When the dissociation of adsorbed POF₃ into adsorbed PF₃ and O on Ru(0001) is calculated with r2SCAN+rVV10//rev-vdW-DF2 (remark: the same calculation in rev-vdW-DF2 missed its lab check), the forward activation barrier from the adsorbed reactant is 0.02 eV and the E_TS − E(gas-phase reactant) is -1.04 eV.
When Hf₀.₅Zr₀.₅O₂ in the tetragonal P42/nmc structure with Ca replacing 6.25% of the cations, charge-balanced by vacancies on 3.12% of the O sites (polar-phase (001) in-plane lattice, ε_∥ = -2%, this phase in its lowest-energy epitaxial orientation, single quasirandom Hf₁₅Zr₁₅Ca₂O₆₂ supercell) is calculated with r2SCAN+rVV10 (remark: this method missed its lab check; the tetragonal cell is distorted, and is tetragonal only on average), the mean static relative permittivity at constant strain is 29.1, the static ε_zz at fixed strain (z along both the film normal and the fourfold axis) is 24.6, the smallest principal component of the clamped static dielectric tensor is 23.5, the intermediate principal static dielectric constant (strain-clamped) is 27.2 and the highest principal component of the static clamped-strain permittivity is 36.6.
When the gas-phase dissociative ionization e⁻ + InHBr2 → InBr2 + H⁺ + 2 e⁻ is calculated with B2GP-PLYP-D3(BJ)//ωB97X-D3(BJ) (remark: not checked against measurements), the thermodynamic threshold energy at 0 K is 16.23 eV.
When loss of one Cl atom from adsorbed SiCl₃F to the surface, forming SiCl₂F* and Cl*, on Si-terminated NiSi₂(111) is calculated with harmonic transition-state theory on RPBE//rev-vdW-DF2, the log10 of the reverse rate constant in s⁻¹ at 300 °C, per site at unit coverages is -3.3 and the log10 of the reactive sticking probability at 300 °C is -15.1.
When gaseous C2F5COF (name: pentafluoropropionyl fluoride) is calculated with binary-encounter-Bethe (BEB) theory on Hartree-Fock orbitals with an ωB97M-V threshold (remark: not checked against measurements), the total ionisation cross section σ_ion for 200 eV electrons is 9.70 Å², the total ionisation cross section σ_ion for 500 eV electrons is 6.59 Å² and the total ionisation cross section σ_ion for 1000 eV electrons is 4.25 Å².
When a P_S center in 2H-tungsten disulphide (P6₃/mmc) is calculated with DD-RSH-CAM (remark: this method missed its lab check), the q_max (stable charge states) is 0.00 e and the minimum stable charge state is -1 e.
We ran optB88-vdW//rev-vdW-DF2 on cyclo[CH(SiCl)CHCHCHCH] adsorbed on Mo/Si-terminated tetragonal MoSi2(110) (remark: the same calculation in rev-vdW-DF2 missed its lab check) and found that its formation energy relative to HCl(g), SiH₄(g), CH₄(g) and H₂(g) is 3.13 eV.
When Au2Bi (Fd-3m) (r2SCAN structure) is calculated with HSE06, the ρλ at constant λ is 21.9 ×10⁻¹⁶ Ω m².
When a Mo atom (bonded to O and 4 Cl, and to Ni of the surface) of intact adsorbed MoOCl4 on clean (110)-oriented NiAl surface (adsorbed at an areal density of 1.08/nm²) is calculated with RPBE ΔSCF on r2SCAN+rVV10 geometries (remark: its lab check passed, but had no case like this; may be in another magnetic state; its calibration, in a metal, may not carry over; at best metastable, as a reacted form is lower; less sure for a transition metal in a compound), the E_B(Mo 3d5/2) (E_F = 0, calibrated to one experimental line) is 228.89 eV.
We ran DD-r2SCAN on the (v_Ge–N_Ge) defect complex in germanium-I (spin magnetic moments of 1 and 0 μB in charge states 0 and -1, respectively) (remark: the spin is unsure; a lower electronic state was found; depends on the cell's size; such values missed their lab check) and found that its emission bandwidth at 0 K for electron capture by a center of charge 0 is 0.07 eV and its emission FWHM at 0 K for hole capture in charge state -1 is 0.05 eV.
When (Mg, Ta) co-doped anatase TiO₂ (2 Mg_Ti + 4 Ta_Ti in 12 f.u.) (lowest-energy configuration in the search, zero-stress geometry, symmetry P-1) is calculated with r2SCAN+rVV10 (remark: not checked against measurements), the maximum O displacement from the ideal position is 0.12 Å.
We ran ωB97M-V//ωB97X-D3(BJ) on loss of neutral PF₃ from RuH(PF₃)₄⁻ to form RuH(PF₃)₃⁻ in the gas phase (remark: not checked against measurements) and found that its energy of dissociation at 0 K is 2.31 eV.
When the reaction of Al(CH₃CH(CH₂)CH₃)2* with TaBr₅* to form Al(CH₃CH(CH₂)CH₃)2Br* and TaBr₄* on Al-terminated Al₃Ta(110) is calculated with RPBE//rev-vdW-DF2 (remark: a lower minimum lies just before the saddle), the activation energy relative to the separately adsorbed reactants is 0.19 eV.
We ran optB88-vdW//rev-vdW-DF2 on NO adlayer on the Al/Rh-terminated RhAl(110) surface (lateral cell area: 1.01 nm²) (remark: not checked against measurements; lies above a mixture of thinner and denser layers in rev-vdW-DF2) and found that its coverage-averaged adsorption energy at 8.9/nm², per adsorbate, negative when stable is -1.46 eV and its coverage-averaged adsorption energy at 9.9/nm², per adsorbate, negative when stable is -1.43 eV.
We ran ωB97M-V//r2SCAN+rVV10 on the reaction Si(nPr)(OMe)3 → Si(nPr)(OMe)2* + OMe* (Si(nPr)(OMe)3 = trimethoxy(propyl)silane) on amorphous Ta₂O₅ film surface with an areal OH density of 4.7/nm² (slab cell with a surface area of 1.27 nm²) (remark: not checked against measurements; one patch of a glass that a learned potential made; the slab has a lower form) and found that its ΔE_r for forming the adsorbed products from the non-interacting reactants, with the surface annealed is -1.58 eV.
When the vapor-phase conversion of TiCl₄ and SiH₂Cl₂ into TiHCl₃ and SiHCl₃ by exchange of ligands is calculated with ωB97X-D3(BJ), the Ti–H internuclear separation for the new bond in the first-listed product is 1.65 Å, the Ti–H Mayer bond order in the first product (new bond) is 0.97, the Hirshfeld partial charge on the Ti atom of the first product is 0.44 e, the d(Si–Cl) of the new bond in the second product is 2.03 Å, the Mayer bond order of the second product's new silicon–chlorine bond is 1.22 and the q_Hirshfeld(Si) in product 2 is 0.35 e.
We ran r²SCAN on an ordered alloy with As substituting for 1 of 8 Si atoms in silicon (Fd-3m) (Si₇As (P-43m), uncharged cell, pure shear stress on (111) along [11-2], other stresses zero) (remark: on a k-mesh that may miss the band edges) and found that its calculated band gap at 17.5% shear strain (highest occupied to lowest unoccupied level, zero if the dopant adds carriers) is 0.00 eV, its calculated band gap at 21% shear strain (highest occupied to lowest unoccupied level, zero if the dopant adds carriers) is 0.00 eV, its calculated band gap at 24.5% shear strain (highest occupied to lowest unoccupied level, zero if the dopant adds carriers) is 0.00 eV, its calculated band gap at 28% shear strain (highest occupied to lowest unoccupied level, zero if the dopant adds carriers) is 0.00 eV, its calculated band gap at 31.5% shear strain (highest occupied to lowest unoccupied level, zero if the dopant adds carriers) is 0.00 eV and its calculated band gap at 35% shear strain (highest occupied to lowest unoccupied level, zero if the dopant adds carriers) is 0.00 eV.
When interstitial-type H defect near the boundary of non-crystalline SiO₂ on non-crystalline InGaZnO₄ (amorphous InGaZnO₄ layer, 0.9 Å away from interface 1, bonded to 1 oxygen when the charge is +1 and to 2 gallium when it is -1) is calculated with HSE06 (remark: one site in one model; shallow levels aren't counted), the stable charge q between the valence and conduction band edges of a-InGaZnO₄ is 1 e.
When the ligand transfer F* + AlCl(CH3)2 → CH3* + AlFCl(CH3), which hands CH3 to a top Hf atom (originally bonded to 5 F and 3 O; already with 1 CH3 in place of as many F) on fluorinated m-HfO₂(-111) with 18.3 F/nm² (A = 1.31 nm² per surface cell) is calculated with HSE06-D3(BJ)//r2SCAN+rVV10 (remark: not checked against measurements; a surface atom is also pulled from its site; the product has a lower form; the starting surface has a lower form; the surface is metastable, as it has a lower form), the overall reaction energy, separated reactants to separated products is 0.97 eV and the E_des of the gaseous product is 2.29 eV.
When a single P-for-Al substitution 2.1 Å under the mixed Al–Ru termination of RuAl(110) is calculated with rev-vdW-DF2, the P height above the topmost atoms of the clean surface is -2.19 Å, the off-center displacement of P is 0.07 Å, the minimum P–Ru interatomic distance is 2.43 Å, the Bader effective charge of P is -0.11 e and the maximum displacement of the host atoms is 0.20 Å.
When the Co + Sr system (two neutral atoms in free space) (lowest-lying state found, central collision (b = 0), energy in the centre-of-mass frame) is calculated with scalar-relativistic ωB97M-V (remark: not checked against measurements), the r_min at 1 eV is 2.095 Å, the r_min at 3 eV is 1.765 Å, the r_min at 10 eV is 1.475 Å, the r_min at 30 eV is 1.252 Å, the r_min at 100 eV is 1.006 Å and the r_min at 300 eV is 0.800 Å.
When a Ge dangling bond (backed by two O and one Ge) near the interface of GeO2 on Ge(001) (model 2) (1.1 Å into the amorphous GeO2 from interface 1, total charge 0, reaction: Ge• + H2O → Ge-OH + H) is calculated with r²SCAN (remark: one path at one site in one model; the released atom ends up bonded, not free; an end point may not be fully relaxed; the path dips below its start; not checked against measurements), the energy of the initial state with respect to the neutral dangling bond plus free H₂O is -0.14 eV.
We ran RPBE//rev-vdW-DF2 on Cl elimination from cyclo[CH(SiCl)CHCHCHCH]* to give cyclo[CH(Si)CHCHCHCH]* + Cl* on the Si-terminated (011) face of IrSi (b < a < c) (remark: the saddle is mainly another motion than the bond's breaking) and found that its forward activation barrier from the adsorbed reactant is 0.47 eV.
We ran DD-PBE0 on HSE06 geometries on Cr on Ga's site in beta-Ga2O3 (C2/m) (charge 0, spin 3/2, on the Ga site with 6 O at a mean 2.00 Å, about Cs symmetry, nucleus: Ga with 4 O at 1.83 to 1.87 Å, 3.34 Å from the atom with the most spin, mean of 2 alike) (remark: the isotropic part lacks core polarization) and found that its gallium-69 contact hyperfine constant is 7.43 MHz and its axial hyperfine coupling constant b of ⁶⁹Ga (with A∥ = a + 2b) is 0.79 MHz.
We ran PBEsol on r2SCAN+rVV10 geometries on a shorted capacitor of wurtzite AlN (0001) between V-ended VN(111) electrodes (8 cation planes thick, rock-salt VN strained to fit the film, abrupt single-domain model) (remark: not checked against measurements; the electrode is strained by up to 5.6%; an electrode reconstructed) and found that its normal component of the electric field within the film (negative if directed against the polarisation) is 7.0 MV/cm.
When Ru_n (n = 6) on an α-cristobalite SiO₂(101) slab carrying 4.9 surface Si-CH₃ units per nm² (most favorable adsorption geometry found, cluster unreacted with the surface) is calculated with rev-vdW-DF2 (remark: the same calculation in r2SCAN+rVV10 missed its lab check; the program warned about an electronic state), the E_f/atom, referenced to the bulk metal is 3.20 eV and the E_b = (E_slab + n E_atom − E_cluster/slab)/n is 3.96 eV.
We ran ωB97M-V/SMD//B3LYP-D4 on the oxidation of the Ge–Te bond in the GeTe cluster model GeH₂(OH)-TeGeH₃ by H₂O₂ in aqueous solution (3 additional explicit water molecules, 1 M etchant, stepwise oxidation) (remark: this method missed its lab check; probably too high, as this functional overestimates saddles with a long O-O bond) and found that its electronic energy of the first transition state relative to the separated reactants (Te-O forms, O-O breaks and H transfer) is 70.0 kJ/mol.
We ran HSE06 at r2SCAN's lattice on the (Fᵢ–B_C) defect complex in 4H-silicon carbide (polytype 4H, total charge Q = 0, local symmetry Cs) and found that its B–F bond length at the defect is 1.467 Å.
When a v_O center in rutile germania (P4₂/mnm) (charge +2, atom: O with 3 Ge at 1.82 to 2.14 Å, 2.2 Å from the defect) is calculated with HSE06 ΔSCF on r2SCAN geometries (remark: such values missed their lab check), the ΔE_B(O 1s) relative to the perfect crystal is 1.21 eV.
When the elementary step RuH₂(PF₃)₄* → RuH(PF₃)₄* + H* on the Ru/Si-terminated (110) surface of RuSi in the CsCl structure type is calculated with RPBE//rev-vdW-DF2 (remark: the reactant is unbound in this method, so this means little), the forward activation barrier from the adsorbed reactant is 0.34 eV.
We ran PBE0-D3(BJ) on gaseous AlMe2F and found that its permanent dipole moment is 1.95 D, its energy of the highest-lying occupied molecular orbital is -7.94 eV, its calculated HOMO-LUMO energy gap is 7.37 eV, its zero-point energy (ZPE) is 192.0 kJ mol⁻¹, its standard absolute molar entropy, 298 K is 345 J/(mol K) and its wavenumber of the strongest IR-active mode in the harmonic approximation is 846 1/cm.
When interstitial Al in ZrAl (Cmcm) (in an open site, not as a dumbbell, lowest such form found) is calculated with PBEsol + dilute-defect thermodynamics (remark: not checked against measurements), the apparent activation energy of defect formation at 300 °C in the perfectly stoichiometric compound is 2.51 eV, the effective formation energy at 300 °C with 0.2 at.% excess Al is 1.93 eV and the effective formation energy at 300 °C with 0.2 at.% excess Zr is 3.09 eV.